Q: What does r2SCAN give for Sn on the Ta site (site 1 of 2) in TaTiC in R3m (1 in 8)?
A: The substitutional energy is 2.75 eV.

Task: estimate the LDA result for the (11-20) Sn2Au2CaSr surface in P-3m1 (7.2 Å film).
Answer: density of electronic states g(E) within roughly 0.2 eV on either side of the Fermi level 0.563 states/eV per atom

Q: What does PBEsol give for the (100) CdPb2S3 surface in Immm (4.0 Å film)?
A: The calculated min. direct gap is 2.079 eV.

Task: estimate the r2SCAN result for Cd3Mg2SeSTe3 in C222_1.
Answer: heat of formation -0.83 eV atom⁻¹

Q: What does HSE06 give for Bi2AuAg2K2Fr in C2/m?
A: The ρ is 6.670 g/cc, the nearest-neighbor distance averaged over all atoms is 3.178 Å, the length of lattice vector a is 11.27 Å, the cell parameter along the b axis is 6.381 Å, the cell parameter along the c axis is 8.750 Å and the conventional-cell β is 116.4 degrees.

Q: What does SevenNet-l3i5 (machine-learned potential) give for ZnMoNbTi in P4mm?
A: The heat of formation is -0.17 eV atom⁻¹.

Q: What does PBEsol give for Cl on the Zn site in ZnN6 in C2 (12.5% Cl)?
A: The calculated largest eigenvalue gap in the neighborhood of the Fermi level is 2.355 eV and the calculated E_gap (HOMO-LUMO) is 0.079 eV.

Q: What does LDA give for Tl2CuAgCl6 in I4/mmm (remark: doubtful: it includes the strain energy of another functional's geometry)?
A: The heat of formation is -0.86 eV atom⁻¹.